compound  symmetry  case  theory  lowest optical phonon at Γ (negative if imaginary) by PBEsol [cm⁻¹]  highest phonon at Γ without the LO shift by PBEsol [cm⁻¹]  lowest phonon among the waves that double the cell (negative if imaginary) by PBEsol [cm⁻¹]  most imaginary phonon (negative, or 0 if there is none) by PBEsol [cm⁻¹]  top of the phonon spectrum by PBEsol [cm⁻¹]  mean phonon frequency by PBEsol [cm⁻¹]
K2C2O4  Pbam  element: K  PBEsol, harmonic  43  1641  22  0  1702  490